Calculations on a calcium–hydrogen defect pair (Ca_Hf–H_i) in monoclinic HfO2 (space group P21/c) (charge 0, spin 1/2, about C1 symmetry, nucleus: O with 2 Hf at 2.07 to 2.12 Å, 1 O at 2.31 Å and 1 Ca at 2.48 Å, with the most spin) with PBEsol on HSE06 geometries (remark: this charge is never the stable one) yield a Fermi contact hyperfine coupling a_iso of ¹⁷O of -31.9 MHz, a ¹⁷O dipolar hyperfine coupling T (A∥ = a_iso + 2T) of -73.4 MHz, a ¹⁷O NQCC of -7.90 MHz and a spin-up minus spin-down electron count in the atom's Voronoi cell of 0.488 electrons.
Calculations on Mg on Al's site next to Zr on Al's site in α-Al2O3 (space group R-3c) (charge -1, spin 1/2, about C1 symmetry, nucleus: O with 3 Al at 1.82 to 1.94 Å and 1 Zr at 2.09 Å, 2.09 Å from the atom with the most spin) with DD-PBE0 on HSE06 geometries yield a Fermi contact hyperfine coupling a_iso of ¹⁷O of 1.05 MHz, a ¹⁷O dipolar hyperfine coupling T (A∥ = a_iso + 2T) of -5.12 MHz, a ¹⁷O NQCC of -2.72 MHz and a spin-up minus spin-down electron count in the atom's Voronoi cell of 0.061 electrons.